r²SCAN + SOC predicts that holes in C4H6ClLiN2 (Pca21) has an absolute Seebeck coefficient S(T = 300 K) at doping level N = 1e+18 cm⁻³ of 714 μV/K, an absolute Seebeck coefficient S(T = 300 K) at doping level N = 1e+19 cm⁻³ of 516 μV/K, an absolute Seebeck coefficient S(T = 300 K) at doping level N = 1e+20 cm⁻³ of 316 μV/K and an absolute Seebeck coefficient S(T = 300 K) at doping level N = 1e+21 cm⁻³ of 109 μV/K. r²SCAN+rVV10 predicts that Mg₂Cd₂Te₃Se (C2, monoclinic) has a theoretical Eg of 2.0 eV. r²SCAN and HSE06 predicts that Y₃GeO₇ (C222₁, orthorhombic) has a static dielectric constant of 18. r²SCAN gives Heusler Co₂MnGe (at T = 600 K) a phonon frequency at which cumulative κ_lat reaches 50% of the total of 152 cm-1 and a phonon frequency at which cumulative κ_lat reaches 90% of the total of 224 cm-1.